DFT results

When Co<sub>4</sub>Ge<sub>2</sub>La<sub>3</sub>Si<sub>2</sub> in I4/mmm is calculated with DFT (r2SCAN), the crystallographic density D<sub>x</sub> is 6.88 g/cm^3, the E<sub>compound</sub> − E<sub>competing</sub> phases is 48 meV atom⁻¹, the atomization energy per atom is 4.94 eV/atom and the total DOS at the Fermi energy is 0.51 per eV per atom. We ran DFT (r2SCAN) on gamma′-AlNi<sub>3</sub> in Pm-3m and found that its crystallographic density D<sub>x</sub> is 7.69 g/cm^3, its E<sub>compound</sub> − E<sub>competing</sub> phases is -39 meV atom⁻¹, its atomization energy per atom is 4.81 eV/atom and its total DOS at the Fermi energy is 0.51 per eV per atom. Experimentally, it has a density of 7.5 g/cm³ and a cohesive energy of 4.62 eV per atom (L1_2). We ran DFT (r2SCAN) on PrNiH3 in Cmcm and found that its crystallographic density D<sub>x</sub> is 6.21 g/cm^3, its E<sub>compound</sub> − E<sub>competing</sub> phases is 62 meV atom⁻¹ and its total DOS at the Fermi energy is 0.32 per eV per atom. We ran r2SCAN+rVV10 on La2IrGe2 in Cmcm and found that its crystallographic density D<sub>x</sub> is 8.66 g/cm^3, its atomization energy per atom is 5.71 eV/atom and its total DOS at the Fermi energy is 0.467 per eV per atom. We ran r2SCAN+rVV10 on AlO<sub>4</sub>Ta in Cmmm and found that its crystallographic density D<sub>x</sub> is 7.34 g/cm^3, its E<sub>compound</sub> − E<sub>competing</sub> phases is 60 meV atom⁻¹ and its atomization energy per atom is 7.12 eV/atom. In the lab, AlO4Ta (alumotantite, Pbcn) shows a density of 7.47 g/cm³. We ran vdW-DF3-opt2 on rucklidgeite (PbBi2Te4) in R-3m and found that its crystallographic density D<sub>x</sub> is 7.86 g/cm^3 and its E<sub>compound</sub> − E<sub>competing</sub> phases is -9 meV atom⁻¹. In the lab, it shows a density of 7.93 g/cm³ (trigonal, X-ray density). We ran r2SCAN+rVV10 on SnGeTe2 in R3m and found that its crystallographic density D<sub>x</sub> is 6.27 g/cm^3, its E<sub>compound</sub> − E<sub>competing</sub> phases is 28 meV atom⁻¹ and its atomization energy per atom is 3.28 eV/atom. When UMgAl3 in Cmmm is calculated with DFT (r2SCAN), the crystallographic density D<sub>x</sub> is 5.64 g/cm^3, the atomization energy per atom is 3.73 eV/atom and the total DOS at the Fermi energy is 0.61 per eV per atom. We ran r2SCAN+rVV10 on BCuTe<sub>2</sub> in I-42d and found that its crystallographic density D<sub>x</sub> is 6.40 g/cm^3, its E<sub>compound</sub> − E<sub>competing</sub> phases is 138 meV atom⁻¹ and its atomization energy per atom is 3.76 eV/atom. We ran DFT (r2SCAN) on GeLaRh in P4/nmm and found that its crystallographic density D<sub>x</sub> is 7.90 g/cm^3, its E<sub>compound</sub> − E<sub>competing</sub> phases is 56 meV atom⁻¹, its atomization energy per atom is 5.34 eV/atom and its total DOS at the Fermi energy is 0.50 per eV per atom. We ran DFT (r2SCAN) on Mg<sub>2</sub>Sc in I4/mmm and found that its crystallographic density D<sub>x</sub> is 2.26 g/cm^3, its atomization energy per atom is 2.51 eV/atom and its total DOS at the Fermi energy is 0.694 per eV per atom. When Ti4W8B16H in Cm (no spin) is calculated with DFT (r2SCAN), the crystallographic density D<sub>x</sub> is 11.33 g/cm^3, the atomization energy per atom is 6.93 eV/atom and the total DOS at the Fermi energy is 0.289 per eV per atom. When BaPPt in P-6m2 is calculated with DFT (r2SCAN), the crystallographic density D<sub>x</sub> is 8.30 g/cm^3, the E<sub>compound</sub> − E<sub>competing</sub> phases is 73 meV atom⁻¹, the atomization energy per atom is 4.89 eV/atom and the total DOS at the Fermi energy is 0.45 per eV per atom. We ran DFT (r2SCAN) on Cs2BeSiO4 in F-43m and found that its crystallographic density D<sub>x</sub> is 5.27 g/cm^3, its E<sub>compound</sub> − E<sub>competing</sub> phases is 55 meV atom⁻¹ and its atomization energy per atom is 5.21 eV/atom. When LaCuGaGe2 in I4mm is calculated with DFT (r2SCAN), the crystallographic density D<sub>x</sub> is 7.12 g/cm^3, the atomization energy per atom is 4.22 eV/atom and the total DOS at the Fermi energy is 0.277 per eV per atom. We ran r2SCAN+rVV10 on As<sub>4</sub>HfW in Cm and found that its crystallographic density D<sub>x</sub> is 10.11 g/cm^3, its E<sub>compound</sub> − E<sub>competing</sub> phases is 9 meV atom⁻¹, its atomization energy per atom is 5.05 eV/atom and its total DOS at the Fermi energy is 0.02 per eV per atom.